Computed values

| Crystal | Symmetry | Case | Method | Volume [Å³/atom] |
|---|---|---|---|---|
| GeBi2Sb2Te7 | P-3m1 | -1.5% [11-20] uniaxial strain | rev-vdW-DF2 | 32 |
| Mg2BiI | P4/mmm | - | TM | 28 |
| Au2Ag4Pd3Mn2 | C2/m | AFM, alternating (001) planes | r2SCAN | 16 |
| Ga2BeTe4 | I-4 | - | PBEsol | 28 |
| SnSb3 | R-3m | +1% uniaxial strain along [11-20] | PBEsol | 29 |
| Al2CoIr | P4/mmm | - | r2SCAN | 12 |
| PtSrCl6 | R-3m | - | rVV10 | 25 |
| Li2InGaSe4 | I-42m | - | PBEsol | 23 |